DFT results

When an O atom (bonded to 1 In and 2 Ga at 1.87 to 2.20 Å) in InGaZnO4 in a low-density amorphous state at 5.24 g/cm³ (quenched structure 8, no defects) is calculated with DFT (r2SCAN) (remark: such values missed their lab check; a learned potential made the glass), the quadrupole coupling C_Q of ¹⁷O is 6.37 MHz and the field-gradient asymmetry η is 0.33.